Formula; System; Theory; Remark; Result
InGaZnO4 in the amorphous state; "Ga atom (bonded to 4 O; 3.77 Å from the defect) at interstitial H (charge +1; as a hydroxyl; nearest metals Ga at 2.5 Å, Zn at 2.5 Å, Zn at 2.7 Å, Ga at 2.7 Å and Ga at 2.8 Å)"; HSE06 on r²SCAN geometries; "such values missed their lab check; a learned potential made the glass; includes a lasting rearrangement of the glass; the sign means little, as η is near 1"; ⁷¹Ga C_Q -16.8 MHz
In-Ga-Zn oxide (amorphous, 3:2:1 metal atomic ratio); Ga atom (bonded to 5 O at 1.85 to 2.00 Å), pristine, quenched model 2; r²SCAN with semicore states; "such values missed their lab check; a learned potential made the glass"; ⁷¹Ga C_Q 19.2 MHz
In-Ga-Zn oxide (amorphous, 10:1:1 metal atomic ratio); "Ga atom (bonded to 5 O; to 4 O without the defect; 3.88 Å from the defect) at interstitial H (charge -1; as a hydroxyl; nearest metals In at 2.4 Å, In at 2.5 Å, In at 2.5 Å, In at 2.6 Å and In at 3.1 Å)"; HSE06 on r²SCAN geometries; "such values missed their lab check; a learned potential made the glass; it may ionize in a larger cell; metals trap two of the electrons, and in HSE06 such forms are almost never as stable as charge +1; includes a lasting rearrangement of the glass"; ⁷¹Ga C_Q 20.0 MHz
In-Ga-Zn oxide (amorphous, 1:3:2 metal atomic ratio); "Ga atom (bonded to 4 O; 3.26 Å from the defect) at interstitial H (charge +1; as a hydroxyl; nearest metals Ga at 2.5 Å, In at 2.6 Å, Zn at 2.7 Å, Ga at 2.9 Å and Ga at 3.3 Å)"; r2SCAN; "such values missed their lab check; a learned potential made the glass"; "⁷¹Ga C_Q 15.0 MHz; asymmetry parameter η of the electric field gradient tensor 0.86"